DFT results

r2SCAN predicts that amorphous Fe74B13Co7Nb6 (remark: a learned potential made the glass) has a modulus of elasticity in tension of 150.158 GPa.

r2SCAN gives amorphous cobalt-boron alloy (86 at.% Co and 14 at.% B) (remark: a learned potential made the glass) a modulus of elasticity in tension of 137.047 GPa.

r2SCAN gives amorphous iron-cobalt-zirconium-boron alloy (66 at.% Fe, 7 at.% Co, 5 at.% Zr and 22 at.% B) (remark: a learned potential made the glass; the density missed its lab check) a modulus of elasticity in tension of 157.796 GPa, a mean coordination by solid-angle shells of 12.135 and a mean bond length by solid-angle shells of 2.492 Å.

r2SCAN predicts that amorphous iron-silicon-boron alloy (77 at.% Fe, 7 at.% Si and 16 at.% B) (remark: a learned potential made the glass) has a modulus of elasticity in tension of 138.934 GPa.

r2SCAN gives amorphous iron-cobalt-boron alloy (74 at.% Fe, 16 at.% Co and 10 at.% B) (remark: a learned potential made the glass) a modulus of elasticity in tension of 153.834 GPa.

r2SCAN predicts that amorphous nickel-zirconium-boron alloy (61 at.% Ni, 27 at.% Zr and 12 at.% B) (remark: a learned potential made the glass; the density missed its lab check) has a modulus of elasticity in tension of 118.257 GPa, a mean coordination by solid-angle shells of 11.623 and a mean bond length by solid-angle shells of 2.611 Å.

r2SCAN predicts that amorphous iron-silicon-phosphorus (58 at.% Fe, 19 at.% Si and 23 at.% P) (remark: a learned potential made the glass) has a modulus of elasticity in tension of 157.793 GPa.

r2SCAN predicts that amorphous copper-molybdenum alloy (71 at.% Cu and 29 at.% Mo) (remark: a learned potential made the glass) has a modulus of elasticity in tension of 90.386 GPa.

r2SCAN gives amorphous nickel-niobium-tungsten alloy (69 at.% Ni, 24 at.% Nb and 7 at.% W) (remark: a learned potential made the glass; the density missed its lab check) a modulus of elasticity in tension of 130.682 GPa, a mean coordination by solid-angle shells of 12.110 and a mean bond length by solid-angle shells of 2.609 Å.

r2SCAN predicts that amorphous titanium-silicon-phosphorus alloy (61 at.% Ti, 27 at.% Si and 12 at.% P) (remark: a learned potential made the glass) has a modulus of elasticity in tension of 143.929 GPa.

r2SCAN predicts that amorphous iron-cobalt-boron alloy (69 at.% Fe, 18 at.% Co and 13 at.% B) (remark: a learned potential made the glass) has a modulus of elasticity in tension of 143.489 GPa.